SrHgBr4(110) surface (I4_1/a) by r²SCAN → surface energy per unit area 0.19 J/m²
Mg2CdTe3 (Cc), (101) surface by r²SCAN → surface energy per unit area 0.35 J/m²
tin diselenide(110) surface (I-42d) by r2SCAN+rVV10 (remark: may be polar) → surface energy per unit area 0.49 J/m²
MgZnTeSe (P3m1), (10-13) surface by r²SCAN (remark: perhaps lowered by a distortion) → surface energy per unit area 0.54 J/m²
La2InTe(211) surface (Fm-3m) by r²SCAN → surface energy per unit area 0.48 J/m²
Ca3Sn5(111) surface (Cmcm) by r²SCAN → surface energy per unit area 0.50 J/m²
Mg2SnGeN4 (Pmn21), (120) surface by r²SCAN → surface energy per unit area 1.69 J/m²
Cd5TeS4 (I-4), (312) surface by r2SCAN+rVV10 → surface energy per unit area 0.52 J/m²
Ac2GeO5(102) surface (Pnma) by r²SCAN → surface energy per unit area 0.96 J/m²
Cu3Au-type PtCu3(111) surface by r²SCAN → surface energy per unit area 1.61 J/m²
Sr2Ag5Cd5(110) surface (Cmmm) by r²SCAN → surface energy per unit area 0.72 J/m²
Y4AsS2(130) surface (Cmcm) by r²SCAN → surface energy per unit area 0.88 J/m²
Al2TeS2(110) surface (I4_1md) by r2SCAN+rVV10 → surface energy per unit area 0.69 J/m²
LiHf3Si3 (C2/m), (113) surface by r²SCAN → surface energy per unit area 1.69 J/m²
GeS2 (Fd-3m), (110) surface by r²SCAN → surface energy per unit area 0.26 J/m²
TaI4 (C2/m), (100) surface by r2SCAN+rVV10 → surface energy per unit area 0.17 J/m²
ordered MgSe0.5S0.5(210) surface (Pna2_1) by r²SCAN → surface energy per unit area 0.57 J/m²
LiMn3O6(100) surface (C2/c) by r²SCAN → surface energy per unit area 1.11 J/m²
mercury(II) tellurite(-111) surface (P-1) by r²SCAN → surface energy per unit area 0.27 J/m²
Mn3Os13(111) surface (Amm2) by r²SCAN → surface energy per unit area 2.63 J/m²
YNiIn (P-62m), (10-11) surface, no spin by r²SCAN → surface energy per unit area 1.34 J/m²
KLi2P(10-13) surface (P6/mmm) by r²SCAN (remark: perhaps lowered by a distortion) → surface energy per unit area 0.33 J/m²
IrCuB (Fdd2), (111) surface by r²SCAN → surface energy per unit area 1.93 J/m²
Er2CuGe4O12(010) surface (P-1) by r²SCAN → surface energy per unit area 0.84 J/m²